First-principles data

cadmium zinc oxide Cd₃ZnO₄ (C2/m) / MACE-MPA-0 (machine-learned potential) / energy relative to the C2/m ordering 0.000 meV/atom